{"compound": "CrZrCN(11-20) surface", "space_group": "R3m, No. 160", "system": "7.9-Å-thick slab", "method": "HSE06", "remark": "not the ground state; doubtful", "work function Φ [eV]": 2.8}
{"compound": "YPo(10-10) surface", "space_group": "Fm-3m, No. 225", "system": "6.3-Å-thick slab", "method": "HSE06", "work function Φ [eV]": 3.3}
{"compound": "Ba2Pt6GeAs", "space_group": "R-3m", "system": "(11-20) surface, 10.0 Å film", "method": "PBEsol", "work function Φ [eV]": 4.4}
{"compound": "Sc6CN2", "system": "(100)-oriented slab, ≈14-Å-thick layer, indices in the ordered crystal's lattice basis", "method": "r2SCAN", "work function Φ [eV]": 2.7}
{"compound": "Rb2RuCl5Br(100) surface", "space_group": "I4mm, No. 107", "system": "10.6-Å-thick slab", "method": "PBEsol", "work function Φ [eV]": 5.8}
{"compound": "SrAg2Bi2(100) surface", "space_group": "P4/nmm, No. 129", "system": "7.1-Å-thick slab", "method": "HSE06", "work function Φ [eV]": 4.2}
{"compound": "Pt3Te2", "space_group": "R32", "system": "(10-11) surface, 14.1 Å film", "method": "r2SCAN+SOC", "work function Φ [eV]": 4.5}
{"compound": "La2PtPd(11-20) surface", "space_group": "R-3m, No. 166", "system": "8.4-Å-thick slab", "method": "PBEsol", "work function Φ [eV]": 3.4}
{"compound": "Ni2As(111) surface", "space_group": "Fm-3m, No. 225", "system": "15.6-Å-thick slab", "method": "LDA", "work function Φ [eV]": 4.9}
{"compound": "PtPd3Ag2", "system": "(001)-oriented slab, film thickness ~8 Å, plane indexed on the ordered lattice, Cu replacing the outermost Ag atoms", "method": "r2SCAN", "work function Φ [eV]": 5.0}
{"compound": "Pt4Ni4Ga", "system": "(100)-oriented slab, ≈8-Å-thick layer, indices in the ordered crystal's lattice basis", "method": "MS1", "remark": "doubtful", "work function Φ [eV]": 4.6}
{"compound": "UWC2(001) surface", "space_group": "Pnma, No. 62", "system": "5.5-Å-thick slab", "method": "HSE06", "work function Φ [eV]": 5.0}
{"compound": "VSn2S6", "space_group": "R-3", "system": "sheet, 2 layers", "method": "HSE06+D3(BJ)", "work function Φ [eV]": 6.2}
{"compound": "Zr2NiAsP", "space_group": "P63/mmc", "system": "(11-20) surface, 7.6 Å film", "method": "HSE12", "work function Φ [eV]": 3.9}
{"compound": "ordered W0.5Mo0.5Si(110) surface", "space_group": "P4mm, No. 99", "system": "6.7-Å-thick slab", "method": "HSE06", "work function Φ [eV]": 4.5}
{"compound": "ZrAu2", "space_group": "I4/mmm", "system": "(110) surface, 7.5 Å film", "method": "PBEsol", "work function Φ [eV]": 4.5}